Simulation summary

SiH(CH₃)₃* → SiH(CH₃)₂* + CH₃* on molybdenum(110) with a preadsorbed acac layer of 2.3 acac per nm² (1.75 nm² cell, acac: acetylacetonate) was studied in harmonic transition-state theory on rev-vdW-DF2 (remark: this method missed its lab check on clean surfaces' barriers; the layer has a lower arrangement that the search missed; only an estimate, as no saddle converged; may be too fast, as any rise to the separated fragments isn't counted; further bonds break past the saddle), where its 200 °C forward rate constant, log10(k/s⁻¹) equals -1.2, its 300 °C forward rate constant, log10(k/s⁻¹) equals 0.8, its 400 °C forward rate constant, log10(k/s⁻¹) equals 2.3 and its log₁₀ of the reaction probability per gas-surface collision at 300 °C, without blocking by the layer equals -11.5. AlCl₃* ⟶ AlCl₂* + Cl* on a 5.6 nm⁻² Cl-precovered, Al-terminated RuAl(100) surface (1.07 nm² surface supercell) was studied in harmonic transition-state theory on optB88-vdW//rev-vdW-DF2 (remark: the same calculation in rev-vdW-DF2 missed its lab check on clean surfaces' barriers; the saddle has no imaginary mode on a rigid slab; the search may have missed a lower arrangement of the layer; may be too fast, as any rise to the separated fragments isn't counted), where its 200 °C forward rate constant, log10(k/s⁻¹) equals 7.2, its 300 °C forward rate constant, log10(k/s⁻¹) equals 8.2 and its 400 °C forward rate constant, log10(k/s⁻¹) equals 8.9.